With RPBE, we obtain for TaC [Fm-3m] (in shear on (111) along [11-2], other stresses relaxed) (remark: past the first instability in r2SCAN) a true shear stress τ at γ = 14% of 30.2 GPa, a true shear stress τ at γ = 17.5% of 35.6 GPa, a true shear stress τ at γ = 21% of 39.9 GPa, a true shear stress τ at γ = 24.5% of 42.4 GPa, a true shear stress τ at γ = 28% of 44.7 GPa and a true shear stress τ at γ = 31.5% of 46.8 GPa.
Calculations on Ni3Sn4 [C2/m, #12] (Ni3Sn4-type, b < c < a, β = 105°, tensile σ along [100], all other σ_ij = 0) with r2SCAN meta-GGA yield a minimum phonon frequency over q-points commensurate with a small supercell at a tensile strain of 12.5% (excluding acoustic modes at Γ, imaginary given as negative) of 0.55 THz.
With HISS, we obtain for the copper-hydrogen pair (Cu_{Zn}–H_{i}) in wurtzite OZn [P6_3mc, #186] (spin state with total moment 1 μB for defect charge +1 and 0 μB for defect charge 0) (remark: this method missed its lab check) a (+1/0) defect level above the top of the valence band of 2.17 eV and a (+1/0) defect level below the bottom of the conduction band of 1.30 eV.
Calculations on an O vacancy near the interface of SiO2 on a Si0.75Ge0.25(001) layer strained to the Si lattice (5.7 Å into the amorphous SiO2 from interface 1, total charge 0, reaction: Si-Si + HCl → Si-Cl + H-Si) with HISS (remark: one path at one site in one model; an end point may not be fully relaxed; may include a change elsewhere in the stack; the reactants have a lower arrangement; not checked against measurements) yield a reaction energy (negative = exothermic) of -1.69 eV.
Calculations on the solution-phase oxidation by HO2⁻ of the Si–Ge linkage in Si(GeH3)(OH)2–GeH3 (a cluster mimicking SiGe, with water as solvent) (1 further explicit water, etchant at 1 mol/L, multistep oxidation) with LC-ωPBE-D3(BJ)/SMD//B3LYP-D4 (remark: this method missed its lab check; with so few waters the separated reactants lie too high, so the etchant seems too reactive) yield a G(reactant complex) − G(separated reactants) at 25 °C of -8.1 kJ mol⁻¹, a ΔG‡(TS1) vs. separated reactants (Si–O formation, 25 °C) of 26.6 kJ mol⁻¹, a Gibbs energy of the addition intermediate at 25 °C measured from the isolated reactants of -1.4 kJ mol⁻¹, a relative free energy ΔG of transition state 2 (H transfer accompanying Ge–O formation and rupture of Si–Ge and O–O) at 25 °C with the separated reactants taken as zero of 27.2 kJ mol⁻¹ and a Gibbs energy ΔG of the post-reactive complex relative to the reactants at infinite separation (25 °C) of -478.4 kJ mol⁻¹.
With PBEsol (partly with r²SCAN force constants) + T-matrix and Boltzmann transport, we obtain for a hydrogen interstitial defect (H_{i}) in zinc-blende AlP (defects of charge -1 at 1 × 10²⁰ cm⁻³, no scattering by free electrons or holes) (remark: the same calculation in r2SCAN missed its lab check on dopants that give free carriers; the defect's scattering is probably a little low; rough, as an atom is too loosely held to be harmonic) an average inverse relaxation time for phonon-defect scattering at 1 THz of 130 ns⁻¹, an average inverse relaxation time for phonon-defect scattering at 1.5 THz of 28 ns⁻¹, an average inverse relaxation time for phonon-defect scattering at 2 THz of 17 ns⁻¹, an average inverse relaxation time for phonon-defect scattering at 3 THz of 43 ns⁻¹, an average inverse relaxation time for phonon-defect scattering at 4 THz of 77 ns⁻¹ and an average inverse relaxation time for phonon-defect scattering at 6 THz of 32 ns⁻¹.
Calculations on trimethylchlorosilane (TMCS) adsorbed on clean Ru(10-10) (associative (non-dissociative) adsorption at 1.09 nm⁻²) with r²SCAN+rVV10 (remark: at best metastable, as a reacted form is lower in r2SCAN+rVV10) yield an adsorbate charge state from Bader charge analysis (net charge, electron gain negative) of 0.01 e and a change in surface work function due to the adsorbate of -1.39 eV.
Calculations on a shorted capacitor of wurtzite Al0.75Y0.25N (0001) between N-ended ZrN(111) electrodes (8 cation planes thick, ordered alloy with zigzag chains of the rarer cation, rock-salt ZrN strained to fit the film, single domain, at the interface that the polarization points toward) with r²SCAN+rVV10 (remark: not checked against measurements; an electrode reconstructed; an interface reacted) yield an interfacial Al–Zr contact density (Al in the film, Zr in the electrode) of 13.4 per nm², a d_min(Al_film–Zr_electrode) of 3.46 Å, a mean contact distance d(Al_film–Zr_electrode) of 3.49 Å, an interfacial Y–Zr contact density (Y in the film, Zr in the electrode) of 8.1 per nm², a d_min(Y_film–Zr_electrode) of 3.62 Å and a mean contact distance d(Y_film–Zr_electrode) of 3.65 Å.
Calculations on nitrogen diffusing interstitially in O4SiZr [I4_1/amd, #141] (path: the lowest for long-range travel, charge -3) with HSE06 hybrid DFT (remark: a rival form or path lies close; not checked against measurements) yield a migration volume (positive if pressure raises the barrier) of -5.0 Å^3, a ∂E_m/∂ε_biax in the (001) plane, tensile strain positive of 133 meV/%, a smallest signed change in migration barrier per unit tensile strain over all orientations, uniaxial stress along [100] of 62 meV/% and a maximum strain derivative of the migration barrier over orientations, uniaxial stress along [100] (tensile strain positive) of 65 meV/%.
With HSE06 on r²SCAN geometries, we obtain for an O atom (neighbours Ga at 1.80 Å (which has 4 O), Ga at 1.84 Å (3 O); 2.34 Å from the defect) at an O vacancy (charge 0; the missing O was bonded to 3 Ga; nearest metals Ga at 1.2 Å, Ga at 1.7 Å, Ga at 2.6 Å, Ga at 3.1 Å and Ga at 3.1 Å) in amorphous oxide of Ga and Zn in the atomic ratio 5:1 (remark: such values missed their lab check; a learned potential made the glass; includes a lasting rearrangement of the glass) a C_Q(¹⁷O) of 5.56 MHz and an asymmetry η_Q of the quadrupole coupling tensor of 0.79.
With DFT (PBEsol), we obtain for interstitial F at the Σ3 (111)[1-10] symmetric tilt grain boundary in fluorite NiSi2 (0.88 nm² per solute atom) (remark: not checked against measurements) a Rice-Wang ΔW_sep per solute, most favorable free-surface site on either side of the fracture (< 0 embrittling) of -2.41 eV.
Calculations on one impact of a neutral 25 eV Ar atom on initially adsorbate-free p(2×2) asymmetric-dimer Si(100) slab with F added at an areal density of 16.9 nm⁻² (impinging along the normal, aimed 0.1 Å from the highest Si, with the line 1.43 Å from an F atom 0.7 Å over the top and 1.53 Å from an F atom 0.7 Å over the top, surface at 0 K) with r²SCAN molecular dynamics (remark: the total energy wasn't well conserved; one trajectory, not a mean) yield a residual kinetic energy of the retained atoms when the run ends at 536 fs of 5.15 eV, an increase in potential energy at the end of the 536 fs run of 8.87 eV and a time-integrated power lost through damping to the surrounding solid at the end of the 536 fs trajectory of 7.83 eV.